Compound & Symmetry & Functional & Result \\
\hline
Ta$_2$FePt$_9$ & P4/mmm & r2SCAN & density of states at the Fermi level 0.15 per eV per atom \\
SrRhIrAs$_2$ & I$\bar{4}$m2 & r2SCAN & 11 component of the elastic stiffness tensor in Voigt notation 190 GPa; 12 component of the elastic stiffness tensor in Voigt notation 85.9 GPa; 13 component of the elastic stiffness tensor in Voigt notation 59.9 GPa; 33 component of the elastic stiffness tensor in Voigt notation 103 GPa; 44 component of the elastic stiffness tensor in Voigt notation 15.9 GPa; 66 component of the elastic stiffness tensor in Voigt notation 86.3 GPa \\
C$_4$H$_{11}$AuBIN$_2$ & P$\bar{1}$ & r2SCAN+rVV10 & calculated bandgap 1.94 eV \\
CH$_4$N$_6$ & P2$_1$/c & r2SCAN+rVV10 & 46 component of the elastic stiffness tensor in Voigt notation 3.1 GPa \\